First-principles data

compound	case	method	Si–O–Ge bond angle [deg]
zincblende SiGe	oxygen interstitial (Oᵢ), an ordered alloy, charge 0, Cs symmetry, atom: the defect's O, with 1 Si and 1 Ge as neighbours	r2SCAN	145